## O vacancy near the amorphous HfO2/amorphous Al2O3 interface, 0.9 Å into the amorphous HfO2 from interface 1, at a site bonded to 1 Al + 2 Hf, Fermi level at the VBM of amorphous HfO2, against O2 molecules
HSE06 hybrid DFT results
remark: one site in one model; not checked against measurements
formation energy (charge 0): 6.34 eV

## hexagonal niobium diboride (NbB2) (P6/mmm, No. 191), V_Nb–H complex
RPBE on rescaled r2SCAN geometries results
remark: not checked against measurements; the real crystal is probably full of vacancies, unlike this ideal one
log10 of the vacancies per host atom needed to trap half of the H (100 °C): -15.8
log10 of the vacancies per host atom needed to trap half of the H (400 °C): -9.3
log10 of the vacancies per host atom needed to trap half of the H (800 °C): -6.2

## amorphous GaZnO_x (Ga/Zn = 2/1), H atom (of a hydroxyl; nearest O at 0.998 and 1.78 Å; its O has Ga at 1.88 Å (which has 4 O), Ga at 1.89 Å (4 O)) at an O vacancy holding two H (charge +2; as one H on metal and a hydroxyl; the missing O was bonded to 2 Ga and 2 Zn; nearest metals Ga at 1.9 Å, Zn at 1.9 Å, Ga at 2.4 Å, Zn at 2.5 Å and Zn at 3.3 Å)
r2SCAN meta-GGA results
remark: such values missed their lab check, which had only other elements; a learned potential made the glass
quadrupole coupling C_Q of ²H: 0.200 MHz
field-gradient asymmetry η: 0.10

## hexagonal aluminum nitride (AlN) (P63mc, No. 186), Cr substituting for Al at an a-type threading edge dislocation (TED), Burgers vector 1/3⟨11-20⟩, line along [0001], glide plane (1-100), core structure: 4 ring, one defect per 10.0 Å of line
HSE06 on r2SCAN geometries results
remark: not checked against measurements
transition level above the bulk valence band (0/-1, in the bulk): 3.58 eV
transition level above the bulk valence band (-1/-2, in the bulk): 5.11 eV